[WC] AlGaN2, (110)-cut slab, about 8 Å thick ({100} on the underlying cubic axes): E_vac − E_CBM = 3.4 eV
[GGA-PBEsol] CuCl, (110)-cut slab, about 9 Å thick: E_vac − E_CBM = 4.1 eV
[LDA] MoSeTe in #160, 2D sheet, 2 layers (remark: doubtful): E_vac − E_CBM = 3.6 eV
[GGA-PBE] In2PSb in R3m, (11-20) surface, 4.4 Å film: E_vac − E_CBM = 3.7 eV
[HSE] KSbO2 (001) surface in #15, 11.5 Å film: E_vac − E_CBM = 2.3 eV
[rVV10] SnPbO2 in #25, 2D sheet, 2 layers (remark: doubtful): E_vac − E_CBM = 3.5 eV
[GGA-PBEsol] Cu2NI (100) surface in #5, 4.7 Å film: E_vac − E_CBM = 5.0 eV
[rev-vdW-DF2] H5As3O10 in #2, 2D sheet, 1 layer: E_vac − E_CBM = 4.6 eV
[PBEsol+D3(BJ)] cubic SrF2 in Fm-3m, (111) surface, 13.3 Å film: E_vac − E_CBM = 0.6 eV
[HSE06@PBE] ZnMgO2 (11-20) surface in #156, 6.6 Å film: E_vac − E_CBM = 3.4 eV
[GGA-PBE] CuAgAs2S2 (100) surface in #31, 3.9 Å film: E_vac − E_CBM = 4.8 eV
[GGA-PBEsol] Si3GeSn2 in Imm2, (100) surface, 4.1 Å film, hydrogen-capped: E_vac − E_CBM = 3.6 eV
[PBE+D3(BJ)] Ga2Al3Sb5 in Cm, (010) surface, 4.4 Å film: E_vac − E_CBM = 3.8 eV
[BLYP] AlScN2 (010) surface in #33, 13.7 Å film: E_vac − E_CBM = 1.8 eV
[PBE0@PBE] InAlSeTe, sheet (remark: doubtful): E_vac − E_CBM = 3.8 eV
[GGA-PBEsol] SnTiO4 (010) surface in #65, 10.0 Å film: E_vac − E_CBM = 5.6 eV
[GGA-PBE] SnGeO4 in P2/c, (001) surface, 10.1 Å film: E_vac − E_CBM = 6.6 eV
[r²SCAN] W2Se3Te, 2D sheet (remark: doubtful): E_vac − E_CBM = 3.4 eV
[PBEsol+D3(BJ)] Ga2SeS (110) surface in #31, 10.4 Å film: E_vac − E_CBM = 4.2 eV
[LAK] Al2GaIn2P5 (11-20) surface in #160, 8.0 Å film: E_vac − E_CBM = 3.9 eV
[GGA-PBE] Li4SSe (11-20) surface in #166, 6.2 Å film: E_vac − E_CBM = 2.3 eV
[GGA-PBE] Al2SeS (100) surface in #31, 5.6 Å film: E_vac − E_CBM = 4.4 eV
[GGA-PBEsol] wurtzite AlN in P63mc, (10-10) surface, 5.4 Å film: E_vac − E_CBM = 3.3 eV [experiment: AlN (wurtzite, P63mc): electron affinity = 1.9 eV (298 K)]
[GGA-PBE] SiO2 (110) surface in #82, 18.8 Å film: E_vac − E_CBM = 4.3 eV [experiment: SiO2 (amorphous): electron affinity = 0.9 eV (298 K)]